Q: What does r²SCAN give for ScTi3Sb2 (space group I4mm)?
A: The log moment slope with log volume is 4.07 and the hydrostatic bulk modulus is 91.9 GPa.

Task: estimate the r²SCAN result for Sc4Ru2CuIn (space group R-3m).
Answer: electrons per atom (filled shells, In 5s) 1.2, band centre from the Fermi level (filled shells, In 5s) -6.41 eV, electrons per atom (filled shells, In 5p) 2.7 and band centre from the Fermi level (filled shells, In 5p) -2.46 eV

Q: What does r²SCAN+U give for CrV2O6 (space group P-1)?
A: The energy of formation is -2.34 eV/atom.

Q: What does r²SCAN give for the Mössbauer signal from 119Sn nuclei in Fe8Sn (space group I4/mmm)?
A: The isomer shift against CaSnO3 or SnO2 (Sn) is 1.46 mm/s and the quadrupole splitting (Sn) is 0.01 mm/s.

Q: What does r²SCAN give for Cu2GeTeS2 (space group Imm2)?
A: The mean Bader basin volume (Cu) is 14.5 Å³, the mean Bader basin volume (Ge) is 16.4 Å³, the mean Bader basin volume (Te) is 32.5 Å³ and the mean Bader basin volume (S) is 23.6 Å³.

Q: What does r²SCAN+rVV10 give for CsZr2Br9 (space group P2/c)?
A: The electrons per atom (filled shells, Cs 5p) is 6.0, the band centre from the valence band top (filled shells, Cs 5p) is -6.60 eV, the electrons per atom (filled shells, Zr 4d) is 2.5, the electrons per atom (filled shells, Br 4p) is 5.3 and the band centre from the valence band top (filled shells, Br 4p) is -1.46 eV.

Task: estimate the r²SCAN result for Sr2Ag2In (space group P4/mbm).
Answer: resistivity times mean free path along worst axis 18.5 ×10⁻¹⁶ Ω m²

Task: estimate the r²SCAN result for Zn4Ga3Al4 (space group Amm2).
Answer: theoretical band gap 0.00 eV